First-principles data

Formula, Symmetry, System, Functional, Remark, Result
CaZnSe2, Cmmm, -, HSE06, doubtful, directionally averaged hole effective mass (harmonic mean) 1.546 m₀
LaCu2GeSi, "I4mm, No. 107", "point defect V_Si (q = 0), vs. pure elements, 25 atoms/cell", r2SCAN, -, formation energy E_f 2.33 eV
AgAl6, "R-3m, No. 166", -, r2SCAN, -, electronic density of states near the Fermi level (within about 0.4 eV) 0.315 states/eV per atom
Co3PtNi3, P63/m, "(0001) surface, 4.1 Å film", HSE06, doubtful: it includes the strain energy of another functional's geometry, E_surf 1.47 J m-2
PbSnSSe (010) surface, "Cm, No. 8", 18.8 Å thick, HSE06, -, computed smallest direct gap 1.182 eV
PuOF, P4/nmm, "(100) surface, 3.9 Å film", PBEsol, -, E_vac − E_CBM 2.67 eV
Mg2AgF5, "Cmcm, No. 63", -, LDA, -, ΔEf -3.09 eV/atom
Ba2ZnAsBi, "P2_1/m, No. 11", -, HSE06, -, cell volume per atom 36.5 Å³ per atom
BaGe2, Pnma, "La substituting for Ba (9-fold site), 1 in 16", LDA, doubtful: it includes the strain energy of another functional's geometry, ΔE_sub 0.14 eV
Pb4SnTe5, Immm, "(100) surface, 9.1 Å film", r2SCAN, -, mean nearest-neighbor separation 3.040 Å; film thickness t from the outermost nuclear positions 7.135 Å; minimum distance between any two atoms 2.980 Å
LaPdNiSb2, "P4/nmm, No. 129", -, PBEsol, -, electronic density of states near the Fermi level (within about 0.4 eV) 0.430 states/eV per atom
Ga3AlP2NAs, "Pm, No. 6", -, PET-OMAD-S (machine-learned potential), -, aggregate shear-wave velocity VS 3.256 km s⁻¹; Debye temperature from elastic constants 409.9 K